Calculated properties

At the PBE level, rock-salt ScS (Fm-3m) (+1.5% biaxial strain in the (111) plane) shows a density of states within about 0.2 eV of the Fermi energy of 0.549 states/eV per atom, an average Fermi velocity of 6.950 10⁵ m/s, a strain energy of 3.099 meV atom⁻¹ and an avg. in-plane stress (+ = tension) of 2.010 GPa.

At the LDA (VWN) level, ReNb3S4Se4 (P3m1) shows a calculated E<sub>gap</sub> of 0.00 eV.

At the r²SCAN level, Ge2Sc2S2Te3 (Cm) (at 3 GPa) shows an effective mass of electrons of 0.52 m_0.

At the optB86b-vdW level, hexagonal HgN<sub>2</sub>Si (P-6m2) shows a mean atomic volume of 14.8 Å^3/atom.

At the r²SCAN+D3(BJ) level, rhombohedral MoSTe (R3m) (uniaxially strained by +2% along [1-100]) shows a strain energy of 4.090 meV atom⁻¹ and a longitudinal stress in uniaxial tension (+) or compression (−) of 3.075 GPa.

At the PET-OMAD-S (machine-learned potential) level, Ti2HfCN2 (P3m1) (remark: without LO-TO splitting) shows a top zone-centre optical mode of 652 cm-1.

At the PET-MAD-S 1.6 (machine-learned potential) level, monoclinic SSn<sub>2</sub>Te (Cm) (uniaxially strained by -3% along [100]) shows a strain energy of 1.897 meV atom⁻¹ and a longitudinal stress in uniaxial tension (+) or compression (−) of -0.684 GPa.

According to PBE+U, FeNiV2O8 (C2/m) has a lattice constant a of 9.485 Å, a cell parameter along the b axis of 8.652 Å, a lattice parameter c of 7.613 Å and a β (conventional cell) of 113.5 °.